| Crystal | Symmetry | System | Method | Remark | Result |
|---|---|---|---|---|---|
| nitrogen incorporated in place of oxygen in a low-density amorphous InGaZnO₄ network (mass density 5.53 g/cm³) | - | threefold O site in the pristine host, with Ga at 1.85 Å and Zn at 1.87 and 1.97 Å | HSE06 | a learned potential made the glass; not checked against measurements, and a related check on crystals missed; one site in one model | (+/−) CTL above the VBM 2.16 eV |
| Ir(111) with adsorbed CH₂CHI | - | - | rev-vdW-DF2 | this method missed its lab check; some starts fell apart, so it may be short-lived | energy of adsorption (negative = exothermic) -1.89 eV; formation energy taking CH₄(g), HI(g) and H₂(g) as reference states 0.98 eV |
| a free-standing (111) film of 2 cation layers cut from rhombohedral (R3) HfO2 | - | indexed on a 5.1 × 5.1 × 5.1 Å cell, bare, faces named by its polarization as cut | r2SCAN+rVV10 | not checked against measurements; the film left that phase as it relaxed, and what it became depends on the search | half the slab's total excess 2D stress along the 7.13 Å lattice vector (tensile positive) 5.83 N/m; excess stress per surface transverse to the 7.13 Å cell edge (positive values tensile) 5.81 N/m; absolute in-plane excess shear stress per surface parallel to the 7.13 Å cell edge 0.01 N/m |
| amorphous Ta2O5 with 4.7 OH per nm² | - | - | PBEsol ΔSCF on r2SCAN+rVV10 geometries | its lab check passed, but had no case like this; one small patch, and a learned potential made the glass; the surface is metastable, as it has a lower form; its calibration, in a metal, may not carry over | Ta 4f7/2 core-level binding energy of an interior atom about 6 Å below the surface (relative to vacuum, calibrated against one experimental peak) 30.48 eV |
| amorphous In-Ga-Zn oxide (In:Ga:Zn = 2:2:1) | - | In atom (bonded to 6 O at 2.12 to 2.34 Å) (the lower in coupling of 2 such), defect-free, quenched sample 7 | r2SCAN with semicore states | such values missed their lab check, which had only other elements; a learned potential made the glass | nuclear quadrupole interaction constant C_Q(¹¹⁵In) 138 MHz |
| thermal ALD of TiAl on Al-terminated γ-TiAl(110) from TiCpCl3, then AlCl3, then H2 | - | doses: 10 Pa for 2 s then 100 Pa for 10 s then 100 Pa for 10 s, with 5 s purges | a mean-field microkinetic model on optB88-vdW//rev-vdW-DF2 (worse than guessing on published processes) | this model missed its lab check; the model has no sink for the precursor's carbon, so any that stays limits growth; saturation is unsure, as dense layers rebuild the surface; etching, with solid C favoured; that may be false, as this functional puts deposition too far uphill; the amount may depend on the film's assumed reach | net number of Al atoms deposited per unit area per cycle at 400 °C -7.5 atoms/nm²; net number of Ti atoms deposited per unit area per cycle at 400 °C -7.5 atoms/nm² |
| an extra H atom in amorphous Ta36Si14N50 | - | in one cell, at the most stable site, with nearby atoms Si 1.63, Ta 1.89, N 2.46 Å away | r2SCAN | a learned potential made the glass | lowest of the three local vibrational mode (LVM) frequencies of H in the frozen host 786 cm⁻¹; vibrational wavenumber of H in the frozen host (intermediate of three modes) 1419 cm⁻¹; hydrogen vibrational wavenumber in the fixed host (highest of three modes) 1517 cm⁻¹ |
| Ta3N5 | Cmcm | Cu on Ta's site, on the 8f site with 6 N neighbours at a mean 2.09 Å | HSE06 | less sure for a partly filled d or f shell; this method missed its lab check | (2+/+) CTL above the VBM 0.87 eV; (2+/+) CTL below the CBM 1.40 eV; (+/3−) CTL above the VBM 1.36 eV; (+/3−) CTL below the CBM 0.91 eV |
| amorphous In-Ga-Zn oxide (In:Ga:Zn = 2:1:1) | - | O atom (bonded to 4 In; 3.02 Å from the defect) at interstitial H (charge -1; as H on metal; nearest metals In at 1.8 Å, Ga at 2.4 Å, In at 2.6 Å, In at 3.2 Å and Zn at 3.4 Å) | r2SCAN | not checked against measurements; a learned potential made the glass; usually not the lowest form at this charge; includes a lasting rearrangement of the glass; without the cell's charged background, about 0.2 eV higher per unit of positive charge; with the core hole its sign may differ | O 1s BE shift (initial state only) vs. mean O BE of the defect-free film 0.14 eV; initial-state chemical shift of the O 1s XPS binding energy from the same atom's defect-free value -0.10 eV |
| C₂H₅(ads) on CoSi₂(110) with Co/Si termination | - | - | RPBE//rev-vdW-DF2 | the same calculation in rev-vdW-DF2 missed its lab check | E_form using CH₄ gas and H₂ gas as references 1.44 eV |
| gaseous V(O)Me3 | - | name: trimethyloxovanadium | CCSD(T)//ωB97X-D3(BJ) | not checked against measurements | vertical IP 10.15 eV; IE_ad (rearranged cation structure) 7.63 eV; EA_v 0.78 eV; adiabatic electron affinity 1.40 eV; VDE (anion) 1.74 eV |
| single H trapped at an O vacancy in amorphous Ga–Zn–O with an Ga:Zn cation ratio of 1:1 | - | 0 charge state, H–Zn bond lengths 1.68 Å and 1.72 Å, shortest H···O distance 2.60 Å | r2SCAN | a learned potential made the glass | Bader charge of H -0.44 e |